transition state of the gas-phase abstraction Mo((CH3)3CN)2Cl2 + OH → Mo(CH3C(CH2)(CH3)N)((CH3)3CN)Cl2 + H2O, on the doublet potential energy surface
functional: ωB97X-D3(BJ)
distance between the C and H atoms of the bond being broken: 1.23 Å
C–H Mayer BO (bond being broken): 0.67
distance between the O and H atoms of the bond being made: 1.30 Å
Mayer bond order of the forming O-H bond: 0.41

the gas-phase abstraction Sc(Me-amd)3 + OH → Sc(CH3NC(CH3)NCH2)(Me-amd)2 + H2O, Me-amd: N,N'-dimethylacetamidinate
functional: ωB97X-D3(BJ)
reacting C-H bond length in reactant 1: 1.11 Å
C–H Mayer bond order in the first reactant (reacting bond): 0.95
atomic charge of Sc in the first reactant from Hirshfeld population analysis: 0.50 e
q_Hirshfeld(C) at the reaction site in the first reactant: -0.06 e

the gas-phase abstraction SiH(CH3)3 + F → SiH(CH2)(CH3)2 + HF
functional: ωB97X-D3(BJ)
reacting C-H bond length in reactant 1: 1.10 Å
C–H Mayer bond order in the first reactant (reacting bond): 0.93
q_Hirshfeld(C) at the reaction site in the first reactant: -0.24 e

gas-phase abstraction Ni(N,N,N',N'-tetramethylethylenediamine)Cl2 + O → Ni(CH3N(CH2)CH2CH2N(CH3)CH3)Cl2 + OH, tmeda: tetramethylethylenediamine
functional: ωB97X-D3(BJ)
reacting C-H bond length in reactant 1: 1.10 Å
C–H Mayer bond order in the first reactant (reacting bond): 0.94
atomic charge of Ni in the first reactant from Hirshfeld population analysis: 0.28 e
q_Hirshfeld(C) at the reaction site in the first reactant: -0.06 e

the transition state of the gas-phase abstraction Si(OCH3)4 + CH3 → Si(OCH2)(OCH3)3 + CH4, doublet path
functional: ωB97X-D3(BJ)
distance between the C and H atoms of the bond being broken: 1.31 Å
C–H Mayer BO (bond being broken): 0.57
distance between the C and H atoms of the bond being made: 1.40 Å
Mayer bond order of the forming C-H bond: 0.50

gas-phase abstraction TS connecting the reactants Al(CH3)2Cl + NH2 to the products Al(CH2)(CH3)Cl + NH3, on the doublet potential energy surface
functional: ωB97X-D3(BJ)
distance between the C and H atoms of the bond being broken: 1.34 Å
C–H Mayer BO (bond being broken): 0.52
distance between the N and H atoms of the bond being made: 1.42 Å
Mayer bond order of the forming N-H bond: 0.34

product complex of the gas-phase abstraction Ti(CH3CH(CH3)O)4 + OH → Ti(CH3CH(CH3)O)3(CH3C(CH3)O) + H2O, spin-1/2 state
functional: ωB97X-D3(BJ)
d(C–H) for the bond broken by the reaction: 2.17 Å
Mayer bond order of the reaction's scissile C–H bond: 0.09
distance between the O and H atoms that become bonded in the reaction: 0.98 Å
Mayer bond order for the oxygen–hydrogen bond established in the course of the reaction: 0.93

transition state of the gas-phase abstraction SiH(N(CH3)2)3 + NH2 → SiH(N(CH2)(CH3))(N(CH3)2)2 + NH3, on the doublet potential energy surface
functional: ωB97X-D3(BJ)
distance between the C and H atoms of the bond being broken: 1.23 Å
C–H Mayer BO (bond being broken): 0.69
distance between the N and H atoms of the bond being made: 1.45 Å
Mayer bond order of the forming N-H bond: 0.35

bimolecular gas-phase abstraction step NH2 + Si(CH3)4 → NH3 + Si(CH2)(CH3)3
functional: ωB97X-D3(BJ)
reacting C-H bond length in reactant 1: 1.10 Å
C–H Mayer bond order in the first reactant (reacting bond): 0.93
q_Hirshfeld(C) at the reaction site in the first reactant: -0.24 e

the gas-phase abstraction Al(C2H5)3 + CF3 → Al(C2H4)(C2H5)2 + CHF3
functional: ωB97X-D3(BJ)
reacting C-H bond length in reactant 1: 1.10 Å
C–H Mayer bond order in the first reactant (reacting bond): 0.96
atomic charge of Al in the first reactant from Hirshfeld population analysis: 0.57 e
q_Hirshfeld(C) at the reaction site in the first reactant: -0.12 e

pre-abstraction complex for Al(C2H5)3 + NH2 → Al(C2H4)(C2H5)2 + NH3 (gas phase), spin-1/2 state
functional: ωB97X-D3(BJ)
d(C–H) for the bond broken by the reaction: 1.10 Å
Mayer bond order of the reaction's scissile C–H bond: 0.96
distance between the N and H atoms that become bonded in the reaction: 3.12 Å
Mayer bond order for the nitrogen–hydrogen bond established in the course of the reaction: 0.00

product complex of the gas-phase abstraction Rh(Me-amd)(CO)2 + F → Rh(CH3NC(CH3)NCH2)(CO)2 + HF, doublet; Me-amd: N,N'-dimethylacetamidinate
functional: ωB97X-D3(BJ)
d(C–H) for the bond broken by the reaction: 2.67 Å
Mayer bond order of the reaction's scissile C–H bond: 0.00
distance between the F and H atoms that become bonded in the reaction: 0.97 Å
Mayer bond order for the fluorine–hydrogen bond established in the course of the reaction: 0.89

transition state of the gas-phase abstraction Cu(P(CH3)3)(acac) + CH3 → Cu(P(CH2)(CH3)2)(acac) + CH4, doublet path; acac: acetylacetonate
functional: ωB97X-D3(BJ)
distance between the C and H atoms of the bond being broken: 1.34 Å
C–H Mayer BO (bond being broken): 0.50
distance between the C and H atoms of the bond being made: 1.35 Å
Mayer bond order of the forming C-H bond: 0.54

gas-phase Rh(hfac)(CO)2 + CH4 oxidative addition yielding RhH(hfac)(CH3)(CO)2, hfac: hexafluoroacetylacetonate
functional: ωB97X-D3(BJ)
distance in the product between the formerly bonded C and H atoms: 2.47 Å
C-H Mayer BO (cleaved bond, product): 0.04
Rh–C internuclear separation for the product's new bond: 2.06 Å
Rh-C Mayer BO (bond formed, product): 0.94
Rh–H internuclear separation for the product's new bond: 1.53 Å
Rh-H Mayer BO (bond formed, product): 0.90

the transition state of the gas-phase abstraction Ru(cymene)(tmm) + CH3 → Ru(cyclo[C(CH(CH3)2)CHCHC(CH2)CHCH])(tmm) + CH4, doublet path; cymene: p-cymene, tmm: trimethylenemethane
functional: ωB97X-D3(BJ)
distance between the C and H atoms of the bond being broken: 1.31 Å
C–H Mayer BO (bond being broken): 0.54
distance between the C and H atoms of the bond being made: 1.38 Å
Mayer bond order of the forming C-H bond: 0.51

the transition state of the gas-phase abstraction Ti(N(CH3)2)2Cl2 + O → Ti(CH3NCH2)(N(CH3)2)Cl2 + OH, triplet path
functional: ωB97X-D3(BJ)
distance between the C and H atoms of the bond being broken: 1.41 Å
C–H Mayer BO (bond being broken): 0.50
distance between the O and H atoms of the bond being made: 1.26 Å
Mayer bond order of the forming O-H bond: 0.39